Task: estimate the r²SCAN result for rhombohedral La2 Rh5 Zn12 (R3̄m, rhombohedral).
Answer: unscreened plasma energy of free electrons 2.72 eV, lowest plasmon 12.46 eV, plasmonic quality −ε1/ε2 at 633 nm 0.34, sunlight absorbed by an opaque piece 38 %, daylight through a 10 nm film 25 % and width of hyperbolic range 0.00 eV

Task: estimate the r2SCAN+rVV10 result for trigonal Ba1 Se3 Y2 (P3̄m1, trigonal).
Answer: unscreened plasma energy of free electrons 4.21 eV, least unscreened plasma energy over polarisations 3.40 eV, lowest plasmon 2.15 eV, width of clear window above plasmon 0.98 eV, plasmonic quality −ε1/ε2 at 633 nm 1.2 and sunlight absorbed by an opaque piece 45 %

Q: What does r²SCAN give for AuAs2Te (P2/m)?
A: The unscreened plasma energy of free electrons is 8.49 eV, the least unscreened plasma energy over polarisations is 5.84 eV, the lowest plasmon is 17.50 eV, the plasmonic quality −ε1/ε2 at 633 nm is 1.5, the sunlight absorbed by an opaque piece is 20 % and the daylight through a 10 nm film is 21 %.

Q: What does r²SCAN give for hexagonal Ga6 Mg2 Sc1 (P6/mmm, hexagonal)?
A: The unscreened plasma energy of free electrons is 6.71 eV, the least unscreened plasma energy over polarisations is 6.58 eV, the lowest plasmon is 14.12 eV, the plasmonic quality −ε1/ε2 at 633 nm is 0.41, the sunlight absorbed by an opaque piece is 25 % and the daylight through a 10 nm film is 11 %.

Q: What does r²SCAN give for hexagonal Fe3 Rh1 Sc2 (P6₃/mmc, hexagonal)?
A: The unscreened plasma energy of free electrons is 2.78 eV, the least unscreened plasma energy over polarisations is 2.66 eV, the lowest plasmon is 9.46 eV, the plasmonic quality −ε1/ε2 at 633 nm is 0.28, the sunlight absorbed by an opaque piece is 40 % and the daylight through a 10 nm film is 26 %.

Q: What does r2SCAN+rVV10 give for monoclinic Au4 Bi5 Ga1 (C2/m, monoclinic)?
A: The unscreened plasma energy of free electrons is 4.97 eV, the least unscreened plasma energy over polarisations is 4.31 eV, the lowest plasmon is 10.36 eV, the plasmonic quality −ε1/ε2 at 633 nm is 0.75, the sunlight absorbed by an opaque piece is 27 % and the daylight through a 10 nm film is 17 %.

Q: What does r²SCAN give for CaLaS2 (P4/mmm)?
A: The unscreened plasma energy of free electrons is 4.44 eV, the least unscreened plasma energy over polarisations is 4.16 eV, the lowest plasmon is 1.82 eV, the width of clear window above plasmon is 0.06 eV, the sunlight absorbed by an opaque piece is 54 % and the daylight through a 10 nm film is 82 %.

Task: estimate the r²SCAN result for cubic Mn1 Ru2 Ti1 (Fm3̄m, cubic).
Answer: unscreened plasma energy of free electrons 3.65 eV, lowest plasmon 10.22 eV, sunlight absorbed by an opaque piece 38 %, daylight through a 10 nm film 14 % and mean interband ε2 from 800 to 2500 nm 54

Q: What does r²SCAN give for CaYZn2Al2 (P-3m1)?
A: The unscreened plasma energy of free electrons is 4.14 eV, the lowest plasmon is 13.15 eV, the plasmonic quality −ε1/ε2 at 633 nm is 0.16, the sunlight absorbed by an opaque piece is 43 %, the daylight through a 10 nm film is 33 % and the width of hyperbolic range is 0.00 eV.

Task: estimate the r²SCAN result for hexagonal ordered Sr₀.₅Ca₀.₅GaSn (P6₃/mmc, hexagonal).
Answer: unscreened plasma energy of free electrons 2.43 eV, least unscreened plasma energy over polarisations 1.93 eV, lowest plasmon 12.34 eV, interband onset 0.41 eV, sunlight absorbed by an opaque piece 48 % and daylight through a 10 nm film 19 %

Task: estimate the r²SCAN result for monoclinic Cu2 Pd5 Zn2 (Cm, monoclinic).
Answer: unscreened plasma energy of free electrons 5.03 eV, least unscreened plasma energy over polarisations 4.40 eV, plasmonic quality −ε1/ε2 at 633 nm 0.53, sunlight absorbed by an opaque piece 33 %, daylight through a 10 nm film 27 % and width of hyperbolic range 0.00 eV

Q: What does r²SCAN give for orthorhombic Au5 Ba2 Pt5 (Pmmm, orthorhombic)?
A: The unscreened plasma energy of free electrons is 3.94 eV, the least unscreened plasma energy over polarisations is 3.24 eV, the lowest plasmon is 23.87 eV, the plasmonic quality −ε1/ε2 at 633 nm is 0.06, the sunlight absorbed by an opaque piece is 45 % and the daylight through a 10 nm film is 24 %.

Q: What does r²SCAN give for β-MnNi?
A: The unscreened plasma energy of free electrons is 6.28 eV, the lowest plasmon is 7.68 eV, the plasmonic quality −ε1/ε2 at 633 nm is 0.16, the sunlight absorbed by an opaque piece is 43 %, the daylight through a 10 nm film is 35 % and the mean interband ε2 from 800 to 2500 nm is 9.1.

Task: estimate the r²SCAN result for tetragonal Pt9 Ta1 Zn2 (P4/mmm, tetragonal).
Answer: unscreened plasma energy of free electrons 4.09 eV, least unscreened plasma energy over polarisations 3.53 eV, lowest plasmon 21.81 eV, sunlight absorbed by an opaque piece 38 %, daylight through a 10 nm film 10 % and width of hyperbolic range 0.00 eV

Q: What does r²SCAN give for monoclinic Ca3 La1 Rh2 (C2/m, monoclinic)?
A: The unscreened plasma energy of free electrons is 2.07 eV, the least unscreened plasma energy over polarisations is 1.73 eV, the lowest plasmon is 9.28 eV, the plasmonic quality −ε1/ε2 at 633 nm is 0.15, the sunlight absorbed by an opaque piece is 45 % and the daylight through a 10 nm film is 32 %.

Task: estimate the r²SCAN result for hexagonal As1 In1 N2 Ti4 (P6̄m2, hexagonal).
Answer: unscreened plasma energy of free electrons 2.80 eV, least unscreened plasma energy over polarisations 2.68 eV, lowest plasmon 16.16 eV, sunlight absorbed by an opaque piece 44 %, daylight through a 10 nm film 24 % and width of hyperbolic range 0.00 eV